Formula & Space group & Method & Average distance from the Zn site to its first coordination shell [Å] \\
\hline
Se1 Sn1 Te1 Zn1 & No. 6 & GGA-PBEsol & 2.392 \\